Calculations on NpF4 (neptunium tetrafluoride) (No. 141) with HSE yield a highest spin moment of any atom of 2.594 μ_B.
With v2-sregTM, we obtain for Br6Rb2U (No. 225) (+1.5% biaxial strain parallel to (001)) a highest spin moment of any atom of 2.107 μ_B.